Simulation summary

| Crystal | Space group | Case | Method | Result |
|---|---|---|---|---|
| RbKCd<sub>2</sub>As<sub>2</sub> | No. 164 | - | HSE06 | a 4.553 Å; lattice constant c 10.54 Å; ρ<sub>calc</sub> 4.383 g/cm3; mean NN distance 2.990 Å; mean nearest-neighbour (NN) distance of arsenic for a coordination number of 3 2.629 Å |
| Ag<sub>3</sub>CuCl<sub>4</sub> | No. 121 | Pb<sub>Cu</sub> defect, 1 out of 4 | PBEsol | a 5.432 Å; lattice constant c 12.69 Å; average distance from the dopant site to its 4 nearest neighbors 2.849 Å |
| Ru<sub>2</sub>Co<sub>3</sub>Cu<sub>5</sub> | No. 187 | - | r²SCAN | a 2.578 Å; lattice constant c 20.55 Å |
| Pb5S2Se3 | Immm | - | HSE06 | a 4.302 Å; cell parameter along the b axis 6.099 Å; lattice constant c 21.54 Å; ρ<sub>calc</sub> 7.857 g/cm3; mean NN distance 3.012 Å; smallest interatomic separation 2.978 Å |
| Sr<sub>6</sub>PdZn | No. 163 | Co<sub>Pd</sub> defect, 1 out of 4 | r²SCAN | a 7.576 Å; lattice constant c 14.54 Å; average distance from the dopant site to its 6 nearest neighbors 2.928 Å; volume change per atom -1.037 % |
| Ga3Al4N7 | C2/m | - | r²SCAN | a 9.220 Å; cell parameter along the b axis 4.116 Å; lattice constant c 6.515 Å |
| RuCoCu | No. 164 | - | PBEsol | a 2.575 Å; lattice constant c 12.42 Å; ρ<sub>calc</sub> 10.41 g/cm3; mean NN distance 2.497 Å; smallest interatomic separation 2.458 Å |
| Ca<sub>3</sub>Ni<sub>2</sub>Ga<sub>4</sub> | No. 12 | - | r²SCAN | a 10.74 Å; cell parameter along the b axis 4.280 Å; lattice constant c 8.166 Å; ρ<sub>calc</sub> 4.699 g/cm3; mean NN distance 2.606 Å; angle β between the conventional lattice vectors a and c 103.5 deg |
| AuCu | No. 51 | - | r²SCAN | a 4.493 Å; cell parameter along the b axis 2.833 Å; lattice constant c 4.568 Å |
| Ni3Ti-type TiPd<sub>3</sub> | - | Au<sub>Pd</sub> defect (site 1 of 2), x_Au = 2.78% | r²SCAN | a 5.511 Å; lattice constant c 9.017 Å; average distance from the dopant site to its 12 nearest neighbors 2.784 Å; volume change per atom 0.421 % |
| V4PS8 | F-43m | In substituting for V, 1 in 8 | PBEsol | a 9.658 Å; average distance from the dopant site to its 9 nearest neighbors 2.843 Å; volume change per atom 6.597 % |
| La<sub>4</sub>AgZn<sub>2</sub>Al | No. 166 | Ga<sub>Al</sub> defect, 1 out of 4 | r²SCAN | a 5.348 Å; lattice constant c 26.25 Å; average distance from the dopant site to its 8 nearest neighbors 3.247 Å; volume change per atom -0.207 % |
| ZrPd<sub>2</sub>Al<sub>5</sub> | No. 139 | - | r²SCAN | a 4.098 Å; lattice constant c 15.03 Å; ρ<sub>calc</sub> 5.777 g/cm3; mean NN distance 2.615 Å; smallest interatomic separation 2.521 Å |
| Ca3Au4 | R-3 | - | r²SCAN | a 13.73 Å; lattice constant c 5.965 Å |
| Lu2SiO5 | P21/c | Se substituting for Si, 1 in 4 | HSE06 | a 9.494 Å; cell parameter along the b axis 6.484 Å; lattice constant c 6.762 Å; average distance from the dopant site to its 4 nearest neighbors 1.881 Å; volume change per atom 3.957 % |
| Nb<sub>2</sub>TiSe<sub>6</sub> | - | P<sub>Se</sub> defect (next to 1 Nb and 2 Ti) in a sheet, 1 out of 18 | r²SCAN | a 3.516 Å; cell parameter along the b axis 18.39 Å; z<sub>max</sub> − z<sub>min</sub> of the atomic positions 3.398 Å; average distance from the dopant site to its 3 nearest neighbors 2.439 Å; areal strain based on area per atom 0.078 % |